Simulation summary

formula; space group; functional; result
AcOAt; P4/nmm; r2SCAN+rVV10; "per-atom electron population of the occupied Ac(6d) states 1.2; DOS-weighted average of E − E_VBM over occupied Ac 6d states -2.36 eV; per-atom electron population of the occupied Ac(5f) states 0.4; DOS-weighted average of E − E_VBM over occupied Ac 5f states -1.76 eV; per-atom electron population of the occupied O(2p) states 4.6; DOS-weighted average of E − E_VBM over occupied O 2p states -2.24 eV"
RbAmO2(CO3); P63/mmc; r2SCAN meta-GGA; "per-atom electron population of the occupied Rb(4p) states 5.9; DOS-weighted average of E − E_VBM over occupied Rb 4p states -10.78 eV; per-atom electron population of the occupied Am(6d) states 1.4; DOS-weighted average of E − E_VBM over occupied Am 6d states -5.49 eV; per-atom electron population of the occupied Am(5f) states 6.1; DOS-weighted average of E − E_VBM over occupied Am 5f states -2.27 eV"
AgPd2AuO4; P2/m; r2SCAN meta-GGA; "per-atom electron population of the occupied O(2p) states 4.9; occupied O 2p band center relative to the Fermi level -4.79 eV"
MgCu2In2; P-3m1; r2SCAN meta-GGA; "per-atom electron population of the occupied Cu(3d) states 9.8; occupied Cu 3d band center relative to the Fermi level -3.73 eV; per-atom electron population of the occupied In(5s) states 1.2; occupied In 5s band center relative to the Fermi level -6.36 eV; per-atom electron population of the occupied In(5p) states 2.7; occupied In 5p band center relative to the Fermi level -3.45 eV"